r2SCAN+rVV10, harmonic run on trigonal TlScSe2 (thallium scandium selenide) (P-3m1), element: Tl finished: root-mean-square displacement of Tl along one axis at 298 K by r2SCAN with dispersion forces = 0.164 Å